At the BEEF-vdW level, NiPd2Te2 in No. 72 (compare: mixture) shows a DFT formation energy E_form (BEEF-vdW) of -0.282 eV atom⁻¹, a σ(ΔE_f) over the BEEF-vdW ensemble of 0.116 eV atom⁻¹, an ensemble error estimate for the energy with respect to the mixture of competing phases of 45 meV per atom and a fraction of the ensemble in which it is lower in energy than the mixture of competing phases of 50 %.
At the BEEF-vdW level, N10Sc5Zr4 in No. 12 (compare: mixture) shows a DFT formation energy E_form (BEEF-vdW) of -1.703 eV atom⁻¹, a σ(ΔE_f) over the BEEF-vdW ensemble of 0.247 eV atom⁻¹, an ensemble error estimate for the energy with respect to the mixture of competing phases of 9 meV per atom and a fraction of the ensemble in which it is lower in energy than the mixture of competing phases of 0.00 %.
According to BEEF-vdW, ScCuSn in P63mc (compare: structure) has a DFT formation energy E_form (BEEF-vdW) of -0.503 eV atom⁻¹, a σ(ΔE_f) over the BEEF-vdW ensemble of 0.103 eV atom⁻¹, an ensemble standard deviation of the energy relative to the lower-energy structure reported in its trial of 44 meV per atom and a proportion of the ensemble in which it is energetically favoured over the lower-lying structure from its trial report of 55 %.
At the BEEF-vdW level, Lu4Al2O9 in P21/c (compare: mixture) shows a DFT formation energy E_form (BEEF-vdW) of -3.388 eV atom⁻¹, a σ(ΔE_f) over the BEEF-vdW ensemble of 0.328 eV atom⁻¹, an ensemble error estimate for the energy with respect to the mixture of competing phases of 16 meV per atom and a fraction of the ensemble in which it is lower in energy than the mixture of competing phases of 8 %.
According to BEEF-vdW, NTi4Zr in No. 15 (compare: mixture) has a DFT formation energy E_form (BEEF-vdW) of -0.581 eV atom⁻¹, a σ(ΔE_f) over the BEEF-vdW ensemble of 0.077 eV atom⁻¹, an ensemble error estimate for the energy with respect to the mixture of competing phases of 11 meV per atom and a fraction of the ensemble in which it is lower in energy than the mixture of competing phases of 0.00 %.
According to BEEF-vdW, OSb3Zr5 in No. 193 (compare: mixture) has a DFT formation energy E_form (BEEF-vdW) of -1.063 eV atom⁻¹, a σ(ΔE_f) over the BEEF-vdW ensemble of 0.144 eV atom⁻¹, an ensemble error estimate for the energy with respect to the mixture of competing phases of 19 meV per atom and a fraction of the ensemble in which it is lower in energy than the mixture of competing phases of 0.00 %.
At the BEEF-vdW level, Ag3Ca3Zn8 in No. 71 (compare: mixture) (remark: relaxed again to a volume 10% larger than its try's) shows a DFT formation energy E_form (BEEF-vdW) of -0.255 eV atom⁻¹, a σ(ΔE_f) over the BEEF-vdW ensemble of 0.077 eV atom⁻¹, an ensemble error estimate for the energy with respect to the mixture of competing phases of 16 meV per atom and a fraction of the ensemble in which it is lower in energy than the mixture of competing phases of 57 %.
According to BEEF-vdW, LaRh2Ti2 in No. 139 (compare: mixture) has a DFT formation energy E_form (BEEF-vdW) of -0.627 eV atom⁻¹, a σ(ΔE_f) over the BEEF-vdW ensemble of 0.135 eV atom⁻¹, an ensemble error estimate for the energy with respect to the mixture of competing phases of 70 meV per atom and a fraction of the ensemble in which it is lower in energy than the mixture of competing phases of 21 %.
According to BEEF-vdW, Si2V3W3 in No. 155 (compare: mixture) has a DFT formation energy E_form (BEEF-vdW) of -0.356 eV atom⁻¹, a σ(ΔE_f) over the BEEF-vdW ensemble of 0.119 eV atom⁻¹, an ensemble error estimate for the energy with respect to the mixture of competing phases of 22 meV per atom and a fraction of the ensemble in which it is lower in energy than the mixture of competing phases of 34 %.
According to BEEF-vdW, BeNi2Si in No. 225 (compare: mixture) has a DFT formation energy E_form (BEEF-vdW) of -0.487 eV atom⁻¹, a σ(ΔE_f) over the BEEF-vdW ensemble of 0.130 eV atom⁻¹, an ensemble error estimate for the energy with respect to the mixture of competing phases of 28 meV per atom and a fraction of the ensemble in which it is lower in energy than the mixture of competing phases of 84 %.
At the BEEF-vdW level, Bi2GeTe4 in No. 166 (compare: mixture) shows a DFT formation energy E_form (BEEF-vdW) of -0.194 eV atom⁻¹, a σ(ΔE_f) over the BEEF-vdW ensemble of 0.053 eV atom⁻¹, an ensemble error estimate for the energy with respect to the mixture of competing phases of 25 meV per atom and a fraction of the ensemble in which it is lower in energy than the mixture of competing phases of 50 %. As measured, it has a formation enthalpy of -114 kJ/mol.
According to BEEF-vdW, CaPd5 in No. 191 (compare: mixture) has a DFT formation energy E_form (BEEF-vdW) of -0.368 eV atom⁻¹, a σ(ΔE_f) over the BEEF-vdW ensemble of 0.089 eV atom⁻¹, an ensemble error estimate for the energy with respect to the mixture of competing phases of 16 meV per atom and a fraction of the ensemble in which it is lower in energy than the mixture of competing phases of 34 %.